Simulation summary

* SnPbSi₄C₅Ge (Cm, No. 8): PET-OMAD-S (machine-learned potential) θD from elastic constants 511.3 K
* B₂AsN (P4̄m2, No. 115): LDA θD from elastic constants 963.3 K
* Ga2SbP (P-4m2): PET-OMat-S (machine-learned potential) θD from elastic constants 309.3 K
* PbMg₅Te₂Se₄ (Cm, No. 8): PET-OMat-S+D3(BJ) (machine-learned potential) θD from elastic constants 167.5 K
* lanthanum scandate (LaScO₃) (P2₁/m, No. 11): MACE-MPA-0 (machine-learned potential) θD from elastic constants 399.6 K
* MgCd4Se5 (R3m): PBE θD from elastic constants 190.6 K
* PbGeSi₆C₆Sn₂ (Pm, No. 6): PET-OMAD-S (machine-learned potential) θD from elastic constants 401.3 K
* Ga₃PAsSb (P3m1, No. 156): LDA θD from elastic constants 325.0 K
* AgNiAu2Sn2 (Cmcm): PET-OMat-S (machine-learned potential) θD from elastic constants 149.1 K
* ordered Al₀.₅In₀.₅Sb (P4̄m2, No. 115): PBE θD from elastic constants 228.8 K
* In3GaAl2N6 (Cm): MACE-MPA-0 (machine-learned potential) θD from elastic constants 491.7 K
* MgCdSnGeO6 (R3): SevenNet-0+D3(BJ) (machine-learned potential) θD from elastic constants 454.6 K